Simulation summary

Crystal  Case  Functional  Remark  Metastable transition level above valence band (-1/-2) [eV]
monoclinic hafnium oxide  yttrium–calcium defect pair (Y_Hf–Ca_Hf)  DFT-r2SCAN  the host may rearrange around Ca_Hf–Y_Hf(-1)  1.11